First-principles data

PBEsol predicts that Ti2NbSb (Ama2) (-1.5% biaxial strain in the (001) plane) has a density of states within about 0.2 eV of the Fermi level of 1.283 states/eV per atom, an energy relative to the unstrained cell of 4.246 meV/atom and a mean in-plane stress, positive in tension of -2.784 GPa. PBEsol gives CoSn2 (I4/mcm) a density of states within about 0.2 eV of the Fermi level of 0.479 states/eV per atom. vdW-DF-cx gives HfTa2SiC4 (R3m) (remark: doubtful: the average over energy may be far from the value at the Fermi level itself, and can even change the other way) a density of states within about 0.2 eV of the Fermi level of 0.182 states/eV per atom. rMS-RPBEl gives NiPtAu2Ag4 (Pm) a density of states within about 0.2 eV of the Fermi level of 0.479 states/eV per atom. WC gives La5As4Bi (I4/mmm) (-3% [110] uniaxial strain, lateral dimensions fixed) a density of states within about 0.2 eV of the Fermi level of 0.104 states/eV per atom. r2SCAN-L gives Sc5SeS4 (Immm) a density of states within about 0.2 eV of the Fermi level of 0.584 states/eV per atom. PBEsol gives Cd3In2Al (Cmmm) ((001) in-plane biaxial strain of -3.6%) a density of states within about 0.2 eV of the Fermi level of 0.388 states/eV per atom and a mean in-plane stress, positive in tension of -2.355 GPa. PBEsol predicts that Cu2In3Sn2 (C2/m) has a density of states within about 0.2 eV of the Fermi level of 0.418 states/eV per atom, a shear modulus (Hill average) of 12.50 GPa, a Young's modulus (Hill average) of 35.21 GPa, a Poisson's ratio (Hill average) of 0.408, a longitudinal speed of sound in a polycrystal of 3.187 km/s and a transverse speed of sound in a polycrystal of 1.255 km/s.